DFT results

ordered Ge₀.₈₇₅Si₀.₁₂₅ (P3m1), neutral Si(Ge) center (site 5 of 7), 32-atom cell, Ge-rich by GGA-PBE (remark: doubtful: the reference from which the result counts may be unsound) => defect formation enthalpy ΔHf -0.16 eV
ordered Ge₀.₅Si₂.₅N₄ (Pm), neutral Siᵢ center, 28-atom cell, from the pure elements by RPBE (remark: doubtful: it includes the strain energy of another functional's geometry) => defect formation enthalpy ΔHf 6.32 eV
SnGe3Si2N8 (Pm), neutral Ge vacancy (site 2 of 3), 28-atom cell, from the pure elements by GGA-PBEsol => defect formation enthalpy ΔHf 8.87 eV
GaGe₂SbTe₅ (P3m1), neutral V(Sb) center, 36-atom cell, from the pure elements by vdW-DF-cx (remark: doubtful: it includes the strain energy of another functional's geometry) => defect formation enthalpy ΔHf 1.17 eV
CaHf₂MgP₄ (P4/mmm), neutral Mg(Hf) center, 64-atom cell, from the pure elements by r²SCAN => defect formation enthalpy ΔHf 2.28 eV
Ta₃W₄ (R3), neutral W(Ta) center, 35-atom cell, W-rich by r2SCAN+D3(BJ) => defect formation enthalpy ΔHf -0.32 eV
alpha-sodium metaaluminate, neutral V(Al) center, under +1.2% of biaxial strain in the (0001) plane (on the ordered crystal's own axes), 28-atom cell, from the pure elements by GGA-PBE => defect formation enthalpy ΔHf 11.23 eV
Pb₃Se₄Sn (Pm3̄m), neutral Sn(Se) center (next to 4 Pb and 2 Sn), 32-atom cell, from the pure elements by RPBE => defect formation enthalpy ΔHf 2.56 eV
GdLiSe₂ (R3̄m), neutral Gd(Li) center, 28-atom cell, from the pure elements by GGA-PBEsol => defect formation enthalpy ΔHf -0.96 eV
pyrite-type platinum diantimonide, neutral Sb(Pt) center, 48-atom cell, Sb-rich by PET-OMat-S (machine-learned potential) => defect formation enthalpy ΔHf 0.89 eV
Ga₂S₂Te (I4₁md), neutral V(Te) center, 40-atom cell, from the pure elements by PBE+D3 (remark: doubtful: it includes the strain energy of another functional's geometry) => defect formation enthalpy ΔHf 2.22 eV
A15 AuZr₃, neutral V(Au) center, 32-atom cell, Zr-rich by PET-OMat-S (machine-learned potential) => defect formation enthalpy ΔHf 2.24 eV
MoAlB MAB phase (Cmcm), neutral B vacancy, 30-atom cell, from the pure elements by AM05 (remark: doubtful: it includes the strain energy of another functional's geometry) => defect formation enthalpy ΔHf 1.38 eV
NbSe₄W (P6̄m2), neutral V(Nb) center, 24-atom cell, from the pure elements by PET-MAD-S 1.6 (machine-learned potential) (remark: doubtful: it includes the strain energy of another functional's geometry) => defect formation enthalpy ΔHf 4.76 eV
WO3 (P4/nmm), neutral Cu interstitial, 32-atom cell, O-rich by GGA-PBEsol => defect formation enthalpy ΔHf 1.51 eV
lanthanum hexaboride (Pm3̄m), neutral Laᵢ center, 28-atom cell, La-rich by SevenNet-l3i5 (machine-learned potential) => defect formation enthalpy ΔHf 6.43 eV